First-principles data

| Formula | Symmetry | System | Method | Remark | Result |
|---|---|---|---|---|---|
| Sc4SrZn5 | P4/mmm | - | SevenNet-0 (machine-learned potential) | - | energy of formation -0.32 eV/atom |
| Na8SbSe7 | Cm | middle dopant pair | HISS | doubtful: it includes the strain energy of another functional's geometry | interaction energy of the pair (negative for attraction) -1.027 eV |